Computed values

Calculations on a (11-20) slab of Ta2RuCoSi2 (tantalum ruthenium cobalt silicide) (No. 166) (3.9 Å thick film) with PBEsol yield a DOS within ~0.2 eV of E_F of 1.075 states/eV per atom.
Calculations on a film with its surfaces parallel to the (001) planes of NdTe (neodymium telluride) (ca. 10 Å thick, outermost neodymium exchanged for lanthanum) with PBEsol+U (remark: doubtful: the run may have ended in a false, metastable or unconverged electronic or spin state) yield a DOS within ~0.2 eV of E_F of 0.610 states/eV per atom, a spin polarization near the Fermi level of 30.42 % and a largest atomic spin magnetic moment of 3.654 μB.